DFT results

When nitrogen vacancy (V_N) in the vicinity of the Si4O5N2/Si(001) interface (1.7 Å into the amorphous Si4O5N2 from interface 1, at a site bonded to 3 Si) is calculated with DFT-r2SCAN (remark: one site in one model; shallow levels aren't counted), the stable charge with the Fermi level at the VBM of Si is 1 e and the stable charge with the Fermi level at the CBM of Si is -1 e.